the lanthanum nickel gallium oxide La2NiGaO6 (space group C2/m) (spins ferromagnetic) was studied in PBEsol, where its shear modulus (Hill average) equals 47.19 GPa, its Young's modulus (Hill average) equals 129.8 GPa, its largest spin moment on one atom equals 0.741 μB, its Poisson's ratio (Hill average) equals 0.375, its longitudinal speed of sound in a polycrystal equals 5.679 km/s and its transverse speed of sound in a polycrystal equals 2.541 km/s.

Ge2 O6 Sn1 (space group P-31m) was studied in r2SCAN, where its shear modulus (Hill average) equals 128.7 GPa, its Young's modulus (Hill average) equals 325.8 GPa, its elastic constant C11 equals 425.4 GPa, its elastic constant C12 equals 166.9 GPa and its elastic constant C13 equals 146.3 GPa.

intermetallic Ni8Al (space group I4/mmm) was studied in EAM (force field), where its shear modulus (Hill average) equals 70.04 GPa, its Young's modulus (Hill average) equals 182.8 GPa, its elastic constant C11 equals 266.7 GPa, its elastic constant C12 equals 71.39 GPa, its elastic constant C13 equals 128.8 GPa and its elastic constant C33 equals 211.8 GPa.

Li2MgI4 (space group Cmmm) was studied in PBEsol, where its shear modulus (Hill average) equals 12.12 GPa, its Young's modulus (Hill average) equals 29.82 GPa, its Poisson's ratio (Hill average) equals 0.230, its longitudinal speed of sound in a polycrystal equals 2.809 km/s and its transverse speed of sound in a polycrystal equals 1.663 km/s.

TiMnRhGe (space group F-43m) was studied in PBEsol, where its shear modulus (Hill average) equals 108.4 GPa, its Young's modulus (Hill average) equals 280.6 GPa, its elastic constant C11 equals 377.8 GPa, its elastic constant C12 equals 152.4 GPa and its elastic constant C44 equals 105.6 GPa.

Within PET-MAD-S 1.6 (machine-learned potential), Hf2RuPdAs2 (space group I-42d) is found to have a shear modulus (Hill average) of 39.90 GPa, a Young's modulus (Hill average) of 110.9 GPa, an elastic constant C11 of 195.9 GPa, an elastic constant C12 of 153.9 GPa, an elastic constant C13 of 149.2 GPa and an elastic constant C33 of 206.5 GPa.

Within PET-OMat-S (machine-learned potential), Co4SnGe (space group Pmc21) is found to have a shear modulus (Hill average) of 63.58 GPa, a Young's modulus (Hill average) of 168.9 GPa, a Poisson's ratio (Hill average) of 0.328, a longitudinal speed of sound in a polycrystal of 5.170 km/s, a transverse speed of sound in a polycrystal of 2.615 km/s and an elastic Debye temperature of 374.0 K.

Within PET-OMat-S (machine-learned potential), WCoNi2Si5 (space group Imm2) is found to have a shear modulus (Hill average) of 50.05 GPa, a Young's modulus (Hill average) of 136.1 GPa, a Poisson's ratio (Hill average) of 0.359, a longitudinal speed of sound in a polycrystal of 5.805 km/s, a transverse speed of sound in a polycrystal of 2.722 km/s and an elastic Debye temperature of 381.5 K.